[DFT (PBE)] WAs2 in C2/m, No. 12: ⟨dNN⟩ (W site, 11-fold coordination) = 2.821 Å
[DFT (PBEsol)] WAlB3 in Cm, No. 8: ⟨dNN⟩ (W site, 11-fold coordination) = 2.389 Å